DFT results

Within r2SCAN+rVV10, the reaction Ga(CH3)3(g) → Ga(CH3)2* + CH3* (dissociative adsorption; Ga(CH3)2 goes to the P atom and CH3 to the Ga atom) at two bonded surface atoms (bare Ga and bare P) on clean In0.5Ga0.5P (110) (lateral cell area of 1.36 nm²) (remark: one random arrangement of the alloy) is found to have a ZPE correction to the adsorption energy of the unreacted adsorbed state of 0.04 eV.
Within ωB97M-V/SMD//B3LYP-D4, Y–O bond cleavage in YCl2(H2O)-OY(OH)2(H2O) (a cluster model of Y2O3) by H2O2 in aqueous solution with the reagent's O–O bond left intact (3 additional explicit H₂O, etchant at 1 mol L⁻¹, path starting with binding of the new group at the metal center) (remark: this method missed its lab check; includes the metal's uptake of water; the metal may hold too few waters; forms with a further bridge, which can be much lower, were left out) is found to have an electronic energy of the first saddle point (Y–O bond formation) measured from the separated reactants of -157.1 kJ/mol and an electronic energy of transition state 3, where the yttrium–oxygen bond breaks and hydrogen is transferred, relative to infinitely separated reactants of -141.8 kJ/mol.